crystal & symmetry & functional & result \\
\hline
Mg$_2$ZnCl$_6$ & #162 & r2SCAN+rVV10 & highest vibration at Γ, without the longitudinal shift 331 cm⁻¹; strongest Raman line between 120 and 400 cm⁻¹ 252 cm⁻¹; scattering efficiency of the strongest Raman line between 120 and 400 cm⁻¹ 141.8 10⁻⁹ per cm and steradian; scattering efficiency of all the Raman lines between 120 and 400 cm⁻¹, longitudinal ones aside 155.0 10⁻⁹ per cm and steradian; share of the strongest Raman line between 120 and 400 cm⁻¹ in the spectrum's area 92 % \\
AgBiSBr$_2$ & #63 & r2SCAN+D4 & highest vibration at Γ, without the longitudinal shift 278 cm⁻¹; frequency of the strongest Raman line 269 cm⁻¹; share of the strongest Raman line in the spectrum's area 35 % \\
Cs$_2$MgSe$_2$ & #72 & DFT-r2SCAN & highest vibration at Γ, without the longitudinal shift 322 cm⁻¹; frequency of the strongest Raman line 83 cm⁻¹; scattering efficiency of the strongest Raman line above 50 cm⁻¹ 78.3 10⁻⁹ per cm and steradian; scattering efficiency of all the Raman lines above 50 cm⁻¹, longitudinal ones aside 342.7 10⁻⁹ per cm and steradian; share of the strongest Raman line in the spectrum's area 23 % \\
CsBa$_2$HfS$_4$Cl & #140 & r2SCAN+rVV10 & highest vibration at Γ, without the longitudinal shift 406 cm⁻¹; scattering efficiency of the strongest Raman line between 120 and 400 cm⁻¹ 83.3 10⁻⁹ per cm and steradian; scattering efficiency of all the Raman lines between 120 and 400 cm⁻¹, longitudinal ones aside 189.3 10⁻⁹ per cm and steradian; share of the strongest Raman line between 120 and 400 cm⁻¹ in the spectrum's area 18 % \\